Computed values

formula; system; theory; remark; ΔE relative to the polar state [meV per 10-atom cell]
a CuInP2S6-type monolayer of CuInP2Se6; at -4% biaxial strain, in a form with no polar shift, on the polar form's lattice; r²SCAN; not checked against measurements; 10.41